## (Mg, Si) co-doped layered hexagonal GaN with 8.33% Mg and 8.33% Si on the cation sites, layers held flat, clamped to the wurtzite phase's (0001) plane at 0% biaxial strain, one quasi-random Ga40Mg4Si4N48 cell
r2SCAN+rVV10 results
effective coordination number of Ga: 3.2
mean bond length of Ga: 1.854 Å
effective coordination number of Mg: 3.5
mean bond length of Mg: 1.954 Å
effective coordination number of Si: 3.4
mean bond length of Si: 1.732 Å

## corundum (aluminum oxide), Na_Al, charge +1, spin 3/2, about C3 symmetry, nucleus: O with 4 Al at 1.84 to 2.04 Å, 2.77 Å from the atom with the most spin, mean of 3 alike
HSE06 results
remark: the ground state is unsure
principal ¹⁷O hyperfine value (smallest in size): -0.16 MHz
principal ¹⁷O hyperfine value (middle in size): 0.38 MHz
principal ¹⁷O hyperfine value (largest in size): -3.50 MHz
core-polarization part of the isotropic ¹⁷O hyperfine coupling: 1.07 MHz

## antipolar o-ZrO2 (001) film (Pbca, freestanding, 5 cation layers thick), indexed on a 10.1 × 5.3 × 5.1 Å cell, bare
PBEsol on r2SCAN+rVV10 geometries results
remark: not checked against measurements; it may have no barrier to the lower form; only metastable
surface energy (mean of both faces): 1.69 J/m²
energy relative to the bulk monoclinic (P21/c) phase: 598.3 meV per cation
magnitude of the difference between its faces' vacuum levels: 0.00 eV

## bixbyite In2O3 (space group Ia-3), C on O's site next to Ga on In's site, charge +4, C1 symmetry, local vibrational mode: the highest of 3 found about its light atoms, an asymmetric O-C-O stretch
r2SCAN results
remark: its lab check passed, but had no case like this; the defect has a further local mode, which wasn't calculated
harmonic wavenumber: 1470 cm-1
harmonic wavenumber (¹³C in place of ¹²C at the defect's C): 1431 cm-1
harmonic wavenumber (¹⁸O in place of ¹⁶O at an O 1.27 Å from the defect's C): 1455 cm-1

## the aqueous cleavage of the Si-N bond of Si(NH2)F2-NHSiH3 (a cluster model of silicon nitride) by HF with H3PO4, 3 further explicit waters, etchant at 1 mol/L, its parts already together, associative path
ωB97M-V/SMD//B3LYP-D4 results
remark: this method missed its lab check
electronic energy of the fourth intermediate relative to the separated reactants (adduct): -99.8 kJ/mol
electronic energy of the fifth transition state relative to the separated reactants (Si-O forms): -100.4 kJ/mol
electronic energy of the fifth intermediate relative to the separated reactants (adduct): -172.5 kJ/mol
electronic energy of the sixth transition state relative to the separated reactants (Si-N breaks and H transfer): -113.7 kJ/mol
electronic energy of the product complex relative to the separated reactants: -170.0 kJ/mol

## Sc/P co-substituted Hf0.5Zr0.5O2 (monoclinic, P21/c) with cation fractions of 9.38% and 9.38%, respectively, stress-free, one quasi-random Hf13Zr13Sc3P3O64 cell
LDA results
remark: not checked against measurements
mean optical permittivity: 4.85

## bare AlN(10-10) surface, band of the Al-N stretch of N bonded to Al and two C (mixed with the symmetric N-C stretch of CH3 bonded to N; one mode per cell) at the reacting site after the step SiMe3(NMe2) → SiMe3* + NMe2*, 0.9 nm² cell
rev-vdW-DF2 results
remark: not checked against measurements; the product may have lower forms
infrared intensity (per cell, field normal to the surface): 3.4 km/mol

## Au (gold) (space group Fm-3m, no. 225), titanium diffusion by exchange with a vacancy, on Au's site, paired with a vacancy of Au
optB86b-vdW on r2SCAN geometries results
remark: not checked against measurements; sensitive to the numerical settings; a moment differs between the k-meshes
migration barrier (in all three dimensions): 1.22 eV

## CHCHC* → CHC* + CH* on D0₂₃ ZrAl3(110) (Al-terminated)
harmonic transition-state theory on optB88-vdW//rev-vdW-DF2 results
remark: the same calculation in rev-vdW-DF2 missed its lab check on barriers
log10 of the forward rate constant in s⁻¹ (200 °C): -0.2
log10 of the forward rate constant in s⁻¹ (300 °C): 2.2
log10 of the forward rate constant in s⁻¹ (400 °C): 3.9
log10 of the backward rate constant in s⁻¹ (300 °C, per site at unit coverages): 5.2

## Fe (iron) (space group Im-3m, no. 229), decohesion at a (100) layer of tin atoms substituting for iron, 3.22 Sn per nm² or 1 per 4 primitive cells of the plane, neutral cell, cut between atomic planes 1.39 Å apart
r2SCAN+rVV10 on rescaled PBEsol geometries results
remark: not checked against measurements
relaxed work of separation (both faces together): 4.50 J/m²

## GaAs (gallium arsenide), V_As–Sn_Ga center, charge 0, atom: As with 3 Ga at 2.43 to 2.45 Å and 1 Sn at 2.68 Å, 2.7 Å from the defect
r2SCAN results
remark: the vacancy's electrons may be shared out unevenly
Bader charge of As (ground state): -0.70 e
change in the Bader charge of As (from the perfect crystal): -0.03 e

## amorphous SiO2 on an amorphous InGaZnO4 substrate (structural model 2), Zn atom (bonded to 4 O at 1.84 to 2.14 Å; 3.5 Å from the defect's centre; 1.6 Å into the amorphous InGaZnO4 from the interface) at an O vacancy with added H (charge +1; 0.1 Å into the amorphous SiO2 from the interface) in a stack
HSE06 ΔSCF results
remark: atoms' shifts narrowly missed their lab check; one small model of the interface; includes a wider rearrangement of the stack
core-level Zn 2p binding-energy shift (relative to the same atom without the defect): 0.46 eV

## non-crystalline In-Ga oxide of metal composition In:Ga = 3:1, O atom (of a hydroxyl; neighbours In at 2.15 Å (which has 3 O), In at 2.20 Å (6 O); H at 1.028 Å; 1.03 Å from the defect) at interstitial H (charge -1; as a hydroxyl; nearest metals In at 2.6 Å, In at 2.6 Å, In at 2.9 Å, In at 3.2 Å and In at 3.5 Å)
r2SCAN results
remark: such values missed their lab check; a learned potential made the glass; metals trap two of the electrons, and in HSE06 such forms are almost never as stable as charge +1
quadrupole coupling C_Q of ¹⁷O: 6.31 MHz
field-gradient asymmetry η: 0.17

## bare wurtzite ZnO(10-10), etch step SF4(g) → F (on 2 Zn) + SF3 (on 1 O) (SF4 breaking its S-F bond), 1.34 nm² cell
HSE06-D3(BJ)//r2SCAN+rVV10 results
remark: not checked against measurements; a barrierless path may exist; the path starts from an adduct; the saddle covers only a later part of the step; the saddle covers only part of the step
reverse barrier: 0.07 eV

## SnCl4 on 1 ML H-capped Si(111) (one H atop each top Si), coverage 0.87 per nm², intact
RPBE-D3//r2SCAN+rVV10 results
remark: not checked against measurements
adsorption energy (negative if bound): -0.33 eV

## surface-fluorinated (-111)-oriented monoclinic HfO2 (fluorine areal density 18.3 nm⁻²), F atom (bonded to C, and to Hf of the surface) of intact adsorbed CHF3, coverage 0.76 per nm²
PBEsol ΔSCF on r2SCAN+rVV10 geometries results
remark: its lab check passed, but had no case like this; the surface is metastable, as it has a lower form
core-level F 1s binding energy (from the vacuum level of the adsorbate-free surface, calibrated to one measured line): 694.05 eV

## the reaction Ni(dmap)* → Ni* + dmap* on Al/Ni-terminated NiAl(110) precovered with 5.3 Al(CH3) per nm², 0.94 nm² cell, dmap: 1-dimethylamino-2-propoxide
optB88-vdW//rev-vdW-DF2 results
remark: the same calculation in rev-vdW-DF2 missed its lab check on clean surfaces' barriers; an adsorbed state may be short-lived; the saddle has no imaginary mode on a rigid slab; a lower path may have been missed; DFT didn't follow the whole path
reverse activation barrier from the separately adsorbed products: 0.92 eV

## argutite (germania), Sr_Ge, with the pure elements as reservoirs
HSE06 results
remark: not checked against measurements
formation energy with Fermi level in mid gap: 4.13 eV
most stable charge with Fermi level in mid gap: -2 e
formation energy with Fermi level at valence band top (charge 0): 5.87 eV
formation energy with Fermi level at valence band top (charge -1): 6.85 eV
formation energy with Fermi level at valence band top (charge -2): 7.91 eV

## amorphous multicomponent oxide with In, Ga and Zn cations in a mole ratio of 2:1:3, O atom (bonded to 2 In, 1 Ga and 1 Zn; 3.15 Å from the defect) at an O vacancy (charge 0; the missing O was bonded to 2 In and 2 Zn; nearest metals In at 1.3 Å, Zn at 2.1 Å, In at 2.4 Å, Zn at 3.1 Å and Zn at 3.1 Å)
r2SCAN results
remark: not checked against measurements; a learned potential made the glass; with the core hole its sign may differ
initial-state O 1s binding-energy shift (relative to its element's mean in the defect-free film): 0.11 eV
initial-state O 1s binding-energy shift (relative to the same atom without the defect): 0.03 eV

## In dangling bond (backed by two P and one O) with Si in place of the In near the interface of Al2O3 on In-terminated InP(001), 0.3 Å into the InP from interface 2, the lower cation-terminated (001) face of InP against Al2O3
r2SCAN results
remark: one site in one model; the defect moves or rebonds away from this site; the same calculation in HSE06 missed its lab check
transition level above valence band of InP (+2/+1): 0.79 eV

## Re (rhenium) (space group P6_3/mmc, no. 194), isolated 3.11 nm thick (10-10) slab, 26 atomic layers, both faces Re-terminated and cut 0.80 Å above the next layer, 300 K, current along [0001]
RPBE on rescaled r2SCAN geometries results
remark: not checked against measurements
ballistic conductance per width (Fermi level shifted by -0.2 eV): 46.4 G₀/nm
ballistic conductance per width (Fermi level shifted by -0.1 eV): 45.2 G₀/nm
ballistic conductance per width (Fermi level shifted by +0.1 eV): 44.8 G₀/nm
ballistic conductance per width (Fermi level shifted by +0.2 eV): 43.7 G₀/nm

## amorphous InGaZnO4 with an amorphous Al2O3 overlayer, In atom (bonded to 4 O at 2.11 to 2.19 Å and 1 S at 2.57 Å; bonded to the added S; 0.8 Å into the amorphous Al2O3 from the interface) at an O vacancy with added S (charge +2; 1.6 Å into the amorphous InGaZnO4 from the interface) in a stack
r2SCAN ΔSCF on HSE06 geometries results
remark: atoms' shifts narrowly missed their lab check; one small model of the interface
core-level In 3d binding-energy shift (relative to the same atom without the defect): 0.53 eV

## amorphous-phase CaMgSi2O6, reaction Si-O + NH3 → Si-NH2 + H-O of one molecule with one Si-O bond, at one 1.68 Å bond picked as typical, with the attacked Si bonded to 4 O, and the leaving O to 2 Si and 1 Ca at angles of 89° and 124° to the bond
PBE0-D3(BJ) on r2SCAN+rVV10 geometries results
remark: a learned potential made the glass
calculated gap of the cell at Γ (before the molecule comes): 6.59 eV
calculated gap of the cell at Γ (with the molecule beside it, before it reacts): 6.37 eV
calculated gap of the cell at Γ (in the product): 6.57 eV

## gas-phase reaction WF6 + Si(OH)(OSiH3)3 → W(OH)F5 + SiF(OSiH3)3, second reactant: a molecular model of a lone silanol; surface modeled: silica
PBE0-D3(BJ)//ωB97X-D3(BJ) results
remark: not checked against measurements; a lower saddle may exist
activation enthalpy at 298 K (from separated reactants, singlet path): 60.5 kJ/mol

## HF adsorbed on Si-terminated HfSi(210) (axes b < c < a)
detailed balance with unit sticking on r2SCAN+rVV10//rev-vdW-DF2 results
remark: the same calculation in rev-vdW-DF2 missed its lab check on binding energies
log10 of the desorption rate constant in s⁻¹ (200 °C): 7.1
log10 of the desorption rate constant in s⁻¹ (300 °C): 8.5
log10 of the desorption rate constant in s⁻¹ (400 °C): 9.4

## the gas-phase protolysis BClI2 + HI → BI3 + HCl
PW6B95-D3(BJ)//ωB97X-D3(BJ) results
reaction enthalpy at 298 K: 23.1 kJ/mol

## GaAlAs2:Mg (P-4m2, [Mg] = 6.8×10²⁰ cm⁻³, 6.25% of Al sites), ordered alloy, periodic array of neutral dopants, at the undoped r2SCAN lattice, no spin-orbit coupling
LAK on r2SCAN geometries results
remark: not checked against measurements
energy of the conduction valley at Γ relative to the band edge (undoped host): 0.143 eV
change on doping in the energy of the conduction valley at Γ relative to the band edge: -0.007 eV
energy of the conduction valley at 0.94 of the way from Γ to M relative to the band edge (undoped host): 0.248 eV
change on doping in the energy of the conduction valley at 0.94 of the way from Γ to M relative to the band edge: 0.018 eV

## freestanding Hf0.5Zr0.5O2 membrane with (111) faces and 6 cation layers, derived from the polar oIII polymorph (Pca2_1), polar axis c, Hf and Zr in alternate planes, with 1 × (OH⁻ added on the positive face and H⁺ added on the negative face), doped with 1 La for Hf and 1 interstitial H per 45 Å² cell, dopants in the outermost cation layer at the polarization's negative face
PBEsol on r2SCAN+rVV10 geometries results
remark: not checked against measurements; sensitive to the arrangement of H
change on doping in the vacuum-level step (polarization's positive face minus polarization's negative face): 0.97 eV

## adlayer of atomic C on Al/Cu-terminated θ-CuAl2(101), 1.41 nm² cell
r2SCAN+rVV10//rev-vdW-DF2 results
remark: not checked against measurements; the surface itself rearranges; lies above a mixture of thinner and denser layers in rev-vdW-DF2
mean formation energy per adsorbate (2.1 per nm², against CH4(g) and H2(g)): 2.24 eV
mean formation energy per adsorbate (4.3 per nm², against CH4(g) and H2(g)): 2.19 eV
mean formation energy per adsorbate (6.4 per nm², against CH4(g) and H2(g)): 2.19 eV

## reaction CoCl2* + SiCl3* → CoCl* + SiCl4* on the Co/Si-terminated CoSi2(110) surface
harmonic transition-state theory on rev-vdW-DF2 results
remark: this method missed its lab check on barriers; the saddle is only one stage's, and another may be higher; a much lower path may exist; DFT didn't follow the whole path
log10 of the forward rate constant in s⁻¹ (200 °C, per site at unit coverages): -9.5
log10 of the forward rate constant in s⁻¹ (300 °C, per site at unit coverages): -5.5
log10 of the forward rate constant in s⁻¹ (400 °C, per site at unit coverages): -2.7
log10 of the backward rate constant in s⁻¹ (300 °C, per site at unit coverages): -5.1

## Si-Si bond cleavage in SiH2(SiH3)-SiH3 (a cluster model of silicon) by HF2⁻ in aqueous solution, 6 further explicit waters, etchant at 1 mol/L, associative path
ωB97M-V/C-PCM//B3LYP-D4 results
remark: this method missed its lab check; no saddle was found, so a constrained structure stands in for it
Gibbs energy of the second transition state relative to the separated reactants (Si-Si breaks and H transfer, 25 °C): 109.9 kJ/mol
Gibbs energy of the third transition state relative to the separated reactants (Si-F forms and H transfer, 25 °C): 112.4 kJ/mol

## scandium- and chlorine-doped tetragonal ZrO2 (space group P42/nmc) with Sc on 6.25% of the cation sites and Cl on 3.12% of the anion sites, stress-free, one quasi-random Zr30Sc2O62Cl2 cell
r2SCAN+rVV10 results
remark: the tetragonal cell is distorted, and is tetragonal only on average
mean Bader charge of Sc: 2.08 e
mean Bader charge of Zr: 2.68 e
mean Bader charge of O: -1.34 e
mean Bader charge of Cl: -0.69 e